{"compound": "NaYO2", "space_group": "I4_1/amd", "method": "HSE06 hybrid DFT", "calculated direct gap E_g,dir [eV]": 5.989}
{"compound": "CdMg2S3", "space_group": "I-4m2", "method": "DFT (PBEsol)", "Voigt–Reuss–Hill shear modulus [GPa]": 17.79, "modulus of elasticity (Hill average) [GPa]": 48.52, "elastic stiffness c11 [GPa]": 90.16, "elastic stiffness c12 [GPa]": 36.74, "elastic stiffness c13 [GPa]": 52.81}